tetragonal Cu2 Nb1 Ru1 in P4/mmm / DFT-HSE06 / density of states N(E) averaged over approximately EF ± 0.2 eV: 0.551 states/eV per atom / average band velocity magnitude at EF: 4.326 10⁵ m/s
hexagonal Al1 Pd1 Ti1 in P63/mmc / DFT-HSE06 / density of states N(E) averaged over approximately EF ± 0.2 eV: 0.487 states/eV per atom